crystal  case  functional  remark  average Born effective charge of Zr along the a axis [e]  mean zirconium dynamical effective charge along the b axis [e]  average Born effective charge of Zr along the c axis [e]  average Born effective charge of Ti along the a axis [e]  mean titanium dynamical effective charge along the b axis [e]  average Born effective charge of Ti along the c axis [e]
SrTiO3–BaZrO3 perovskite superlattice with (111) orientation  I-4 structure, 1/1 cation layers per period, no external stress, a ≤ b ≤ c in pseudocubic notation  PBEsol on r2SCAN+rVV10 geometries  not checked against measurements; its symmetry isn't settled  6.61  6.61  6.62  6.61  6.61  6.61